Calculated properties

PBEsol on HSE06 geometries gives a carbon substitutional next to a cobalt interstitial (C_Si–Co_i) in Si (charge 0, spin 1/2, about C2v symmetry, nucleus: Si with 4 Si at 2.35 to 2.36 Å, 4.56 Å from the atom with the most spin, mean of 4 alike) a N↑ − N↓ in the atom's Voronoi cell of 0.013 electrons. DD-PBE0 on HSE06 geometries predicts that hafnium substituting for silicon next to the oxygen vacancy (Hf_Si–V_O) in α-quartz SiO2 (charge +1, spin 1/2, about C1 symmetry, nucleus: Si with 3 O at 1.58 to 1.59 Å, with the most spin) (remark: this charge is never the stable one) has a N↑ − N↓ in the atom's Voronoi cell of 0.448 electrons. HSE06 hybrid DFT gives aluminum substituting for silicon next to a hydrogen interstitial (Al_Si–H_i) in beta-Si3N4 in P6_3/m, No. 176 (charge -1, spin 1/2, about Cs symmetry, nucleus: Si with 4 N at 1.73 to 1.74 Å, 2.71 Å from the atom with the most spin) (remark: this charge is never the stable one) a N↑ − N↓ in the atom's Voronoi cell of -0.001 electrons and a local p-channel spin population (PAW-sphere projection) of -0.001 electrons. PBEsol on HSE06 geometries gives cobalt substituting for hafnium (Co_Hf) in baddeleyite-type HfO2 (charge +1, spin 1, about C1 symmetry, nucleus: Hf with 7 O at 2.03 to 2.37 Å, 4.1 Å from the atom with the most spin) (remark: a lower, rearranged state exists; the ground state is unsure; another electronic state than HSE06's) a N↑ − N↓ in the atom's Voronoi cell of -0.004 electrons. r²SCAN on HSE06 geometries gives carbon on the silicon site next to a hydrogen interstitial (C_Si–H_i) in 4H-SiC in P6_3mc, No. 186 (4H polytype, charge 0, spin 1/2, on the hexagonal site of Si, about Cs symmetry, nucleus: C with 3 C at 1.57 Å and 1 H at 1.65 Å, part of the defect and with the most spin) a N↑ − N↓ in the atom's Voronoi cell of 0.529 electrons.